We ran HSE06 on ordered Ta<sub>0.75</sub>Nb<sub>0.25</sub>P [C2] (remark: doubtful: it includes the strain energy of another functional's geometry) and found that its E<sub>mix</sub> (ref. NbP and TaP, both I41md) is -0.859 meV/atom.